DFT results

BEEF-vdW on rescaled rev-vdW-DF2 geometries gives outward diffusion of N at the Rh(100) surface (the most weakly bound atom of an adsorbed layer of 10.4 N atoms/nm² (6 per cell), with the others left on the surface, from its most stable site 2.15 to 4.3 Å deep to that up to 2.15 Å deep) (remark: not checked against measurements; a whole plane shifted sideways, so it may depend on the slab's size) an overall energy barrier without zero-point correction of 0.68 eV.